Computed values

Within r2SCAN, an O atom (neighbours Ga at 1.87 Å (which has 4 O), Zn at 1.97 Å (4 O), Zn at 2.04 Å (4 O), Zn at 2.16 Å (3 O); 2.62 Å from the defect) at an O vacancy holding two H (charge 0; as two H on metals; the missing O was bonded to 3 In and 1 Zn; nearest metals In at 1.8 Å, Zn at 2.0 Å, In at 2.2 Å, In at 2.6 Å and Ga at 3.5 Å) in non-crystalline InGaZnO4 (remark: such values missed their lab check; a learned potential made the glass; includes a lasting rearrangement of the glass) is found to have a C_Q (e²qQ/h) of ¹⁷O of -3.07 MHz and a quadrupolar asymmetry of 0.80.